First-principles data

non-crystalline In–Ga–Zn oxide with [In]:[Ga]:[Zn] = 4:1:1, 12 Zn atoms, melt-quench model no. 7, without defects / DFT-r2SCAN (remark: not checked against measurements; a learned potential made the glass) / one-sigma scatter of initial-state 1s BE shifts among Zn atoms 0.25 eV / most negative initial-state Zn 1s XPS chemical shift from the mean binding energy -0.39 eV / largest positive deviation of the initial-state Zn 1s core-electron binding energy (CEBE) from its mean over the atoms 0.42 eV